Computed values

HSE06 on r²SCAN geometries gives a Zn atom (bonded to 4 O; 3.98 Å from the defect) at interstitial H (charge +1; as a hydroxyl; nearest metals Zn at 2.4 Å, Zn at 2.4 Å, Zn at 2.6 Å, Zn at 2.6 Å and In at 2.7 Å) in In-Zn-O in the amorphous phase (In:Zn at. ratio 1:5) (remark: such values missed their lab check; a learned potential made the glass) a ⁶⁷Zn C_Q of 13.5 MHz.